Calculated properties

1. amorphous HfO2 with a surface fluorine density of 6.7 nm⁻², surface Hf atom (bonded to 3 O and 4 F, and to N of the adsorbate; 2.6 Å below the adsorbate-free surface's top heavy atom) beside intact adsorbed Hf(NMe2)4, surface concentration Γ = 0.84 nm⁻²: PBEsol ΔSCF on r2SCAN+rVV10 geometries (remark: its lab check passed, but had no case like this; one small patch, and a learned potential made the glass; the surface is metastable, as it has a lower form; less sure for a transition metal in a compound) core-level Hf 4f7/2 binding-energy shift (relative to the substrate's own line) 0.55 eV